cubic Cs₂Ge₄Mg (111) (F-43m) was studied in r²SCAN (remark: may be polar), where its surface energy per unit area equals 0.37 J m-2. Within r²SCAN, hexagonal BiSc₂Te (20-21) (P6₃/mmc) is found to have a surface energy per unit area of 0.77 J m-2. hexagonal CrMn₃TiZr (10-11) (P6₃mc) was studied in r²SCAN, where its surface energy per unit area equals 2.05 J m-2. Within r²SCAN, the (11-20) surface of Nb3Mn3ZnGeSi (P-6) is found to have a surface energy per unit area of 2.26 J m-2. Within r²SCAN, the (100) surface of Pt8ReO4(PO4)(SO4)6 (P-4) (remark: may be polar) is found to have a surface energy per unit area of 0.55 J m-2. tetragonal Te₄V (112) (P4/mcc) was studied in r²SCAN+rVV10, where its surface energy per unit area equals 0.35 J m-2. The (12-32) surface of NiTi6N7 (R-3) was studied in r²SCAN, where its surface energy per unit area equals 1.44 J m-2. Within GGA-PBEsol, trigonal AlCr₂Ru₃ (10-13) (P-3m1) is found to have a surface energy per unit area of 2.81 J m-2. Within GGA-PBEsol, orthorhombic C₅Co₂NZr₆ (001) (Pmmm) is found to have a surface energy per unit area of 1.97 J m-2. Within r²SCAN+U, spinel Fe₂MnO₄ (311) is found to have a surface energy per unit area of 1.44 J m-2. Within r²SCAN, monoclinic CoPd₁₄ScTh₄ (001) (C2/m) is found to have a surface energy per unit area of 1.27 J m-2. The (101) surface of MnCoAl2 (I4/mmm) was studied in r²SCAN, where its surface energy per unit area equals 1.86 J m-2. triclinic Al₁₁Mn₄ (10-1) was studied in r²SCAN, where its surface energy per unit area equals 1.47 J m-2. Within r²SCAN, hexagonal CrN (10-11) (P-6m2) is found to have a surface energy per unit area of 1.74 J m-2. The (110) surface of Mo6Co5Si7 (Cmcm) (no spin) was studied in r²SCAN, where its surface energy per unit area equals 2.39 J m-2. tetragonal B₆Be₄H₂₇Li (111) (P4₂) was studied in r²SCAN, where its surface energy per unit area equals 0.06 J m-2.